Simulation summary

Calculations on LaHfBiO₆ (lanthanum hafnium bismuth oxide) (space group P312, #149) with HSE12s (remark: doubtful) yield a directionally averaged hole effective mass (harmonic mean) of 1.929 m0.

With LDA, we obtain for CdB₂O₃F₂ (space group P31m, #157) a directionally averaged hole effective mass (harmonic mean) of 1.874 m0.

With r²SCAN, we obtain for YAlGaN3 (space group Imm2) a directionally averaged hole effective mass (harmonic mean) of 0.477 m0.

Calculations on Pb₆S₂SeTe₃ (space group C2/m, #12) with r²SCAN (remark: doubtful) yield a directionally averaged hole effective mass (harmonic mean) of 0.136 m0.